DFT results

reaction Al(CH3CH(CH2)CH3)Cl* → Al(CH3CH(CH2)CH3)* + Cl* on Al/Cu-terminated η2-CuAl(001) (axes b < c < a)
functional: rev-vdW-DF2
remark: this method missed its lab check
reaction barrier measured from the adsorbed reactant: 0.49 eV

m-O2Zr, Te_O defect, charge +1, spin 1/2, on the O site with 3 Zr at a mean 2.09 Å, about C1 symmetry, nucleus: Te with 2 O at 2.40 to 2.64 Å and 4 Zr at 2.60 to 2.96 Å, part of the defect and with the most spin
functional: HSE
remark: this charge is never the stable one
N↑ − N↓ in the atom's Voronoi cell: 0.452 electrons
s-projected spin magnetization within the atom's PAW sphere: 0.013 electrons
net p-electron spin within the atom's projector augmented-wave sphere: 0.409 electrons
d-projected spin magnetization within the atom's PAW sphere: 0.020 electrons